DFT results

[r2SCAN] Ir8SbAs23 (Pm), (010) surface (remark: may be polar): E_surf = 1.19 J/m²
[r2SCAN] calcium boride(211) surface (Pm-3m): E_surf = 2.36 J/m²